Simulation summary

| Compound | Space group | Case | Functional | Remark | Result |
|---|---|---|---|---|---|
| ZrMnCu2S4 | Fmm2, no. 42 | - | DD-r²SCANH | - | calculated largest gap near E_F 2.012 eV; calculated HOMO-LUMO gap 2.012 eV; maximum local spin moment 4.232 Bohr magnetons |
| BeLiAs | P63mc, no. 186 | (11-20)-oriented surface, d_slab = 3.8 Å | PBEsol+D3(BJ) | - | electron affinity 2.4 eV |
| PtCoZr4 | I422, no. 97 | (100)-oriented surface, d_slab = 6.5 Å | SOGGA | - | electronic density of states near the Fermi level (within about 0.2 eV) 1.278 states/eV per atom |
| ordered Hf0.5Ti2.5VN2 | Pm, no. 6 | Va_Ti^{0} defect (site 3 of 5), 36-site supercell, all Δμ = 0 relative to the elemental phases | DFT (r2SCAN) | - | E_form 3.8 eV |
| RhKF6 | - | (11-20) film, thickness ≈ 8 Å | DFT (PBEsol) | - | net magnetic moment μ 0.2 μB per atom |
| ZnMg5 | R32, no. 155 | (10-10)-oriented surface, d_slab = 7.7 Å | DFT (r2SCAN) | - | surface energy 0.8 J/m² |
| W4MoTa3B4 | Amm2, no. 38 | - | r²SCAN+SOC | doubtful: it includes the strain energy of another functional's geometry | formation energy per atom -0.4 eV/atom |
| Co3RhMn4 | I4/mmm, no. 139 | - | BEEF-vdW | - | electronic density of states near the Fermi level (within about 0.2 eV) 0.778 states/eV per atom; spin polarization ratio near the Fermi energy 77.20 %; maximum local spin moment 3.016 Bohr magnetons |
| RhBiBr6 | C2, no. 5 | - | rVV10 | doubtful | orientationally averaged effective hole mass (harmonic average) 2.208 m_e |
| Rh2ScSi2 | I4/mmm, no. 139 | - | DFT (r2SCAN) | - | electronic density of states near the Fermi level (within about 0.2 eV) 0.402 states/eV per atom |
| AlAg | P21/m, no. 11 | - | r²SCAN-L | - | electronic density of states near the Fermi level (within about 0.2 eV) 0.237 states/eV per atom |
| Ni2TiHf2 | Immm, no. 71 | (001)-oriented surface, d_slab = 4.2 Å | vdW-DF3-opt2 | - | electronic density of states near the Fermi level (within about 0.2 eV) 1.432 states/eV per atom |
| Mg2YAs2 | - | (11-20) film, about 11 Å thick (on the ordered crystal's own axes), with In for the outermost Mg | DFT (PBEsol) | - | average nearest-neighbor distance 2.703 angstrom; height difference Δz between the highest and lowest atoms 9.802 angstrom; nearest-neighbour separation between a substitutional atom and the host film 2.904 angstrom |
| Y2NiF8 | C2/m | (110) surface, 5.5 Å film | r²SCAN+rVV10 | - | net magnetic moment μ 0.2 μB per atom |
| CaRu2Ga3 | Cmcm | Pd substituting for Ru, 1 in 8 | DFT (PBEsol) | - | ΔE_sub -1.0 eV |
| AgIrBa2C | P4/mmm, no. 123 | Vac_Ba^{0} defect, 30-site supercell, all Δμ = 0 relative to the elemental phases | DFT-LDA | doubtful: it includes the strain energy of another functional's geometry | E_form 3.0 eV |